Computed values

Task: estimate the WC result for CuFeP2Sr2 in P-6m2 (remark: not the ground state).
Answer: net magnetization 0.43 μB/atom

Q: What does HSE06 give for Al2BaO4 in P6_322 (-2.4% biaxial strain in the (0001) plane) (remark: doubtful)?
A: The directional harmonic mean hole mass ⟨1/m_h*⟩⁻¹ is 1.867 m₀.

Task: estimate the PBEsol result for Co17La2 in R-3m.
Answer: min. optical phonon freq. at Γ (imag. as negative) 84.66 1/cm

Q: What does PBEsol give for Hg2Cd2S2TeSe in Cm (Cm order)?
A: The volume per atom is 28.2 Å³ per atom.

Task: estimate the TM result for 1T-Se2Ti (remark: doubtful: it includes the strain energy of another functional's geometry).
Answer: formation energy from the elements -1.18 eV per atom

Q: What does PBEsol give for CuF6Y in R-3?
A: The min. optical phonon freq. at Γ (imag. as negative) is 111.6 1/cm.

Task: estimate the HSE06 result for Co2FeNi9 in P4/mmm (at 2 GPa) (remark: doubtful: the cells may be in different spin or electronic states, so their differences needn't come from the stated change).
Answer: average DOS within approximately ±0.4 eV of the Fermi level 0.276 states/eV per atom, spin polarization around the Fermi energy -20.28 % and maximum spin magnetic moment on a single atom 3.439 μB

Task: estimate the HSE06 result for C4HfSiZr2 in P3m1 (at 5 GPa).
Answer: volume per atom 14.3 Å³ per atom

Task: estimate the PBEsol result for AgInMgTe3 in Cm.
Answer: volume per atom 33.2 Å³ per atom

Task: estimate the HSE06 result for BiNbO4 in Cmc2_1 (-1.5% biaxial strain in the (001) plane).
Answer: distance from oxygen to the furthest atom in its first coordination sphere 2.292 Å and lattice strain perpendicular to the (001) planes 1.323 %

Task: estimate the HSE06 result for FeGaNi2 in P4/mmm (remark: doubtful: it includes the strain energy of another functional's geometry).
Answer: formation energy from the elements -0.27 eV per atom

Task: estimate the r2SCAN result for FeNi4V in Cmmm (remark: doubtful).
Answer: longitudinal wave speed c_L in a polycrystal 6.146 km s⁻¹, S-wave velocity of the polycrystalline material 3.255 km s⁻¹ and θ_D from elastic constants 487.1 K

Task: estimate the N12 result for Cd3Zn3S2Se4 in P3m1.
Answer: formation energy from the elements -0.57 eV per atom

Q: What does MACE-MPA-0 (machine-learned potential) give for ordered Ti0.125Zr0.875 in Immm?
A: The volume per atom is 22.5 Å³ per atom.

Q: What does rVV10 give for CSe2 in Cmce?
A: The directional harmonic mean hole mass ⟨1/m_h*⟩⁻¹ is 0.632 m₀.

Q: What does r2SCAN give for Mo4CrSi3 in I4/mcm?
A: The a-axis length is 9.578 Å, the cell parameter along the c axis is 4.772 Å, the D_calc is 7.890 g cm⁻³, the ⟨d_NN⟩ is 2.485 Å, the minimum distance from Cr to its nearest neighbors is 2.386 Å and the distance from chromium to the furthest atom in its first coordination sphere is 2.465 Å.

Q: What does r2SCAN give for F5Rb in I4_1/amd?
A: The volume per atom is 16.1 Å³ per atom.

Q: What does MN15-L give for PdPb in Pnma?
A: The average DOS within approximately ±0.4 eV of the Fermi level is 0.336 states/eV per atom.

Task: estimate the G0W0+BSE result for ordered MgGa0.5Al1.5O4 in R3m (-2.4% biaxial strain in the (10-10) plane).
Answer: index of refraction n at a wavelength of 589 nm accounting for electron-hole attraction 1.753

Task: estimate the r2SCAN result for ZrCoGe in Pnma (-1% uniaxial strain along [010]).
Answer: average DOS within approximately ±0.4 eV of the Fermi level 0.661 states/eV per atom, ΔE vs. the undeformed cell 0.850 meV/atom and uniaxial stress σ (positive in tension) -1.917 GPa

Task: estimate the PET-OMat-S (machine-learned potential) result for ordered Cd0.6Mg0.4Se0.6Te0.2S0.2 in Cm.
Answer: volume per atom 29.0 Å³ per atom

Task: estimate the SevenNet-l3i5 (machine-learned potential) result for PdSb2Y in P4/nmm.
Answer: formation energy from the elements -0.81 eV per atom

Task: estimate the r2SCAN result for MoNbTa4 in Amm2.
Answer: computed band gap E_g 0.00 eV

Q: What does r2SCAN+SOC give for Nb3W2 in I4/mmm?
A: The average DOS within approximately ±0.2 eV of the Fermi level is 0.810 states/eV per atom.